Computed values

PBEsol predicts that Rb2ScInI4Br2 (space group P-1) has a shear modulus (Hill average) of 5.45 GPa, a Young's modulus (Hill average) of 14.47 GPa, a highest zone-centre vibration of the computed cell of 237.9 cm⁻¹, an energy of mixing from Rb2ScInI6 and Rb2ScInBr6 in the R-3 structure of -6.797 meV/atom, a Poisson's ratio (Hill average) of 0.327 and a longitudinal speed of sound in a polycrystal of 2.263 km/s.
LDA predicts that KSrP (space group F-43m) has a shear modulus (Hill average) of 15.52 GPa, a Young's modulus (Hill average) of 40.15 GPa, an elastic constant C11 of 60.65 GPa, an elastic constant C12 of 18.25 GPa and an elastic constant C44 of 12.58 GPa.